| Compound | Space group | measured | Theory | Remark | Formation energy [eV per atom] |
|---|---|---|---|---|---|
| Ge2SnS2Te | Imm2, #44 | - | LAK | doubtful: it includes the strain energy of another functional's geometry | -0.05 |
| niccolite (nickel monoarsenide) | - | formation enthalpy = -73.3 kJ/mol (298.15 K) | SCAN | doubtful: it includes the strain energy of another functional's geometry | -0.31 |
| NiFe3Si8 | Pmmm, #47 | - | GGA-PBE | - | -0.24 |
| Pt2SnTiS8 | C2/m, #12 | - | PET-OMat-S (machine-learned potential) | - | -0.57 |